Computed values

Formula	Space group	Theory	Remark	ω_max(Γ) [cm⁻¹]
Y2WN4	Fddd	r²SCAN	without LO-TO splitting	938